First-principles data

Compound & Space group & Case & Functional & Remark & Surface energy σ [J m⁻²] & measured \\
\hline
Li₃La₅Ti₆Nb₂O₂₆ & No. 3 & (001) face, same orientation, cut at a different position & r²SCAN & may be polar & 1.3 & - \\
spinel CdAl2O4 & Fd-3m & (100) surface & r²SCAN & may be polar & 1.8 & - \\
PbSc₂O₂ & No. 139 & (103) face & r²SCAN & - & 0.8 & - \\
Ba₄HfTi₃O₁₂ & No. 107 & (112) face & r²SCAN & - & 1.1 & - \\
Bi2PTeI & R3m & (01-18) surface & r2SCAN+rVV10 & - & 0.4 & - \\
MgIn₆As₄Se₄ & No. 216 & (110) face & r2SCAN+rVV10 & may be polar & 0.7 & - \\
Sn4O3F2 & R3 & (3-2-12) surface & r2SCAN+rVV10 & - & 0.2 & - \\
tantalum monocarbide (TaC) & No. 194 & (101̄2) face & r²SCAN & - & 2.9 & TaC (phase not stated): mean surface energy 1.29 J/m² (1373 K) \\
Ac₄InTe₃ & No. 221 & (100) face & r2SCAN+rVV10 & - & 0.6 & - \\
Cs4Te3S3 & P21 & (110) surface & r2SCAN+rVV10 & - & 0.3 & - \\
K₄In₄Ge₁₉ & No. 218 & (100) face & r²SCAN & - & 0.7 & - \\
ScCo₂Si₂ & No. 139 & (105) face, non-spin-polarized & GGA-PBEsol & - & 2.2 & - \\